DFT results

| compound | symmetry | system | theory | mean phonon thermal conductivity κph at 300 K from the Peierls-Boltzmann equation with a learned interatomic potential [W m⁻¹ K⁻¹] | phonon thermal conductivity in the direction of highest conductivity at 300 K from Boltzmann transport calculations with an ML potential [W m⁻¹ K⁻¹] | min. principal κL (300 K, BTE, MLIP) [W m⁻¹ K⁻¹] | κph anisotropy ratio (max/min, 300 K, MLFF + BTE) | directionally averaged lattice thermal conductivity κL of the isotopically pure crystal at 300 K from the phonon BTE with an ML potential [W m⁻¹ K⁻¹] | avg. phonon linewidth/frequency (300 K, BTE, ML potential) [%] |
|---|---|---|---|---|---|---|---|---|---|
| ThNCl | P4/nmm | temperature: 300 | Boltzmann equation in PET-MAD, on a structure that the potential relaxed and DFT didn't | 9.32 | 12.97 | 2.00 | 6.48 | 9.41 | 1.3 |